Computed values

Q: What does r²SCAN give for BaZrNbSe5 in P-6, hexagonal?
A: The crystal density is 5.07 g/cm^3, the energy above the convex hull of competing phases is 299 meV atom⁻¹, the atomisation energy per atom is 4.65 eV/atom and the density of states at the Fermi level is 0.32 per eV per atom.

Task: estimate the r²SCAN result for W3GeSi5 in P-4m2.
Answer: crystal density 10.31 g/cm^3, energy above the convex hull of competing phases 38 meV atom⁻¹, atomisation energy per atom 5.90 eV/atom and density of states at the Fermi level 0.07 per eV per atom

Task: estimate the r2SCAN+rVV10 result for KAu3Te2 in P-3m1.
Answer: crystal density 7.86 g/cm^3, energy above the convex hull of competing phases 75 meV atom⁻¹ and atomisation energy per atom 3.21 eV/atom

Task: estimate the r²SCAN result for zinc-blende MnP.
Answer: crystal density 3.42 g/cm^3, energy above the convex hull of competing phases 343 meV atom⁻¹, atomisation energy per atom 3.52 eV/atom and density of states at the Fermi level 0.35 per eV per atom
As measured, MnP (Pnma) has a density of 5.71 g/cm³.

Q: What does r2SCAN+rVV10 give for La2MgSnTe6 in Pmm2, orthorhombic?
A: The crystal density is 6.10 g/cm^3, the energy above the convex hull of competing phases is 31 meV atom⁻¹, the atomisation energy per atom is 4.09 eV/atom and the density of states at the Fermi level is 0.21 per eV per atom.

Task: estimate the r²SCAN result for Sr3WTe5 in P-1, triclinic.
Answer: crystal density 5.76 g/cm^3, energy above the convex hull of competing phases 56 meV atom⁻¹, atomisation energy per atom 4.09 eV/atom and density of states at the Fermi level 0.07 per eV per atom

Q: What does r2SCAN+rVV10 give for Li4TlInBi2 in P-3m1, trigonal?
A: The crystal density is 7.12 g/cm^3, the energy above the convex hull of competing phases is 51 meV atom⁻¹, the atomisation energy per atom is 2.45 eV/atom and the density of states at the Fermi level is 0.09 per eV per atom.

Q: What does r2SCAN+U give for BaCuO2 in Pnma, orthorhombic?
A: The crystal density is 5.99 g/cm^3.

Task: estimate the r²SCAN result for LaAu3C3 in C2/m, monoclinic.
Answer: crystal density 10.41 g/cm^3, energy above the convex hull of competing phases 59 meV atom⁻¹, atomisation energy per atom 5.68 eV/atom and density of states at the Fermi level 0.25 per eV per atom

Q: What does r2SCAN+U give for TaMoO4 in P-42_1m, tetragonal?
A: The crystal density is 7.86 g/cm^3 and the energy above the convex hull of competing phases is -59 meV atom⁻¹.

Q: What does r2SCAN+U give for Ni2ZrO5 in Cmcm?
A: The crystal density is 5.17 g/cm^3, the energy above the convex hull of competing phases is 190 meV atom⁻¹ and the density of states at the Fermi level is 0.30 per eV per atom.

Q: What does r2SCAN+rVV10 give for Cu5GaO3S in P2_1/c, monoclinic?
A: The crystal density is 6.21 g/cm^3, the energy above the convex hull of competing phases is 63 meV atom⁻¹ and the atomisation energy per atom is 4.33 eV/atom.

Q: What does r²SCAN give for Sr4O2(SO4)S in P1, triclinic?
A: The crystal density is 3.92 g/cm^3, the energy above the convex hull of competing phases is 75 meV atom⁻¹ and the atomisation energy per atom is 5.05 eV/atom.

Task: estimate the r2SCAN+U result for FeVO3 in P-1, triclinic.
Answer: crystal density 4.64 g/cm^3 and energy above the convex hull of competing phases 37 meV atom⁻¹

Q: What does r²SCAN give for SrAlO2F in Pnma, orthorhombic?
A: The crystal density is 3.95 g/cm^3, the energy above the convex hull of competing phases is 57 meV atom⁻¹ and the atomisation energy per atom is 5.94 eV/atom.

Task: estimate the r2SCAN+U result for Ni3(PO4)2 in R-3m, rhombohedral.
Answer: crystal density 4.86 g/cm^3 and energy above the convex hull of competing phases 53 meV atom⁻¹

Task: estimate the r2SCAN+rVV10 result for AgCd2FeTe4 in I-42m, tetragonal.
Answer: crystal density 5.85 g/cm^3 and atomisation energy per atom 2.84 eV/atom

Q: What does r²SCAN give for Sc5MgSi in P2/m, monoclinic?
A: The crystal density is 2.88 g/cm^3, the energy above the convex hull of competing phases is 43 meV atom⁻¹, the atomisation energy per atom is 4.07 eV/atom and the density of states at the Fermi level is 0.69 per eV per atom.

Task: estimate the r²SCAN result for ZnHf2O5 in Cmcm, orthorhombic.
Answer: crystal density 7.81 g/cm^3, energy above the convex hull of competing phases 84 meV atom⁻¹ and atomisation energy per atom 6.73 eV/atom

Task: estimate the r²SCAN result for Mn2TiGe in Fm-3m, cubic.
Answer: crystal density 6.83 g/cm^3, energy above the convex hull of competing phases 160 meV atom⁻¹, atomisation energy per atom 4.03 eV/atom and density of states at the Fermi level 0.56 per eV per atom

Q: What does r²SCAN give for Ti5Mn4 in R-3, rhombohedral?
A: The crystal density is 5.78 g/cm^3, the energy above the convex hull of competing phases is 6 meV atom⁻¹, the atomisation energy per atom is 4.14 eV/atom and the density of states at the Fermi level is 0.95 per eV per atom.

Task: estimate the r2SCAN+rVV10 result for Nb3MnP4 in P-6m2, hexagonal.
Answer: crystal density 6.15 g/cm^3, energy above the convex hull of competing phases 12 meV atom⁻¹, atomisation energy per atom 5.73 eV/atom and density of states at the Fermi level 0.23 per eV per atom

Q: What does r2SCAN+U give for paramontroseite VO2 in Pnma, orthorhombic?
A: The crystal density is 4.27 g/cm^3.
In experiments on it, the density is 4 g/cm³ (paramontroseite, orthorhombic).

Task: estimate the r²SCAN result for Ba2TiSiO6 in R-3m, rhombohedral.
Answer: crystal density 5.97 g/cm^3 and atomisation energy per atom 6.24 eV/atom

Task: estimate the r²SCAN result for Pd3Ge2O5 in Pmn2_1, orthorhombic.
Answer: crystal density 8.15 g/cm^3, energy above the convex hull of competing phases 161 meV atom⁻¹, atomisation energy per atom 4.47 eV/atom and density of states at the Fermi level 0.36 per eV per atom

Task: estimate the r²SCAN result for Mg3MnScN4 in P2_1/c, monoclinic.
Answer: crystal density 3.53 g/cm^3, energy above the convex hull of competing phases 86 meV atom⁻¹ and atomisation energy per atom 4.57 eV/atom

Q: What does r²SCAN give for NaHg2O2 in P-1, triclinic?
A: The crystal density is 8.22 g/cm^3, the energy above the convex hull of competing phases is 73 meV atom⁻¹ and the atomisation energy per atom is 2.23 eV/atom.

Q: What does r2SCAN+rVV10 give for Mn2PdBi2 in I4/mmm?
A: The crystal density is 9.77 g/cm^3, the energy above the convex hull of competing phases is 97 meV atom⁻¹, the atomisation energy per atom is 3.43 eV/atom and the density of states at the Fermi level is 0.43 per eV per atom.

Task: estimate the r2SCAN+rVV10 result for CrZr2AsSe4 in P3m1, trigonal.
Answer: crystal density 5.58 g/cm^3, energy above the convex hull of competing phases 6 meV atom⁻¹, atomisation energy per atom 4.97 eV/atom and density of states at the Fermi level 0.10 per eV per atom

Task: estimate the r2SCAN+U result for LiV2O5 in Pnma.
Answer: crystal density 3.39 g/cm^3 and energy above the convex hull of competing phases 20 meV atom⁻¹

Q: What does r²SCAN give for Ce3EuErN5 in C2/m?
A: The crystal density is 8.46 g/cm^3, the energy above the convex hull of competing phases is 17 meV atom⁻¹ and the density of states at the Fermi level is 0.91 per eV per atom.

Q: What does r²SCAN give for SrOs2O6 in R32, rhombohedral?
A: The crystal density is 8.25 g/cm^3, the energy above the convex hull of competing phases is 91 meV atom⁻¹ and the atomisation energy per atom is 5.50 eV/atom.